DFT results

HSE run on K₆B₂Sb₂AsP [P1, triclinic] (remark: doubtful: it includes the strain energy of another functional's geometry) finished: mixing energy relative to K₆B₂AsP₃ and K₆B₂Sb₃As in the P1 structure = -3.555 meV per atom